Within DFT (PBEsol), the band of the umbrella of CH3 bonded to O (one mode per cell) at the reacting site before the step OMe* + H* → MeOH (earlier: MeOH dissociates at a bond to H) on bare (110)-oriented Mo (lateral cell size 1.1 nm²) (remark: such values missed their lab check in r2SCAN+rVV10) is found to have an ω_harm of 1379 cm-1.

Within DD-PBE0 on HSE06 geometries, Y on Al's site next to Zn on Al's site in alpha-Al2O3 (R-3c) (charge +2, spin 3/2, about C1 symmetry, nucleus: O with 3 Al at 1.87 to 2.01 Å, 4.75 Å from the atom with the most spin) (remark: the ground state is unsure) is found to have an isotropic part of the ¹⁷O hyperfine tensor of -16.9 MHz, an anisotropic ¹⁷O hyperfine coupling constant b (A∥ = a + 2b) of -38.2 MHz, an eQV_zz/h at the ¹⁷O nucleus of -12.5 MHz and a net spin within the atom's Voronoi cell of 0.721 electrons.

the aqueous equilibrium [Zr(C6H5O7)(OH)(H2O)4] ⇌ [Zr(C6H5O7)(OH)2(H2O)2]⁻ + H2O + H⁺ (ligand, in any protonation state: citrate) was studied in LC-ωPBE-D3(BJ)/SMD//B3LYP-D4 with no outer waters and a literature proton hydration energy (remark: the same calculation in ωB97M-V/SMD missed its lab check; the method's mean absolute error on like measurements is 4.1 log units), where its negative base-10 logarithm of the acid dissociation constant at 25 °C equals 2.3.

Cl-doped amorphous Ga-Zn-O (one Cl_O, Ga:Zn = 2:1) (O site, d(O–Ga) = 1.85, 2.03 Å and d(O–Zn) = 2.12, 2.15 Å in the pristine structure) was studied in r2SCAN meta-GGA (remark: a learned potential made the glass; not checked against measurements; one site in one model), where its Fermi level, counted upwards from the conduction band minimum, at which the ion takes two electrons and parts into a neutral O vacancy and a distant ion (charge +1) equals 0.63 eV.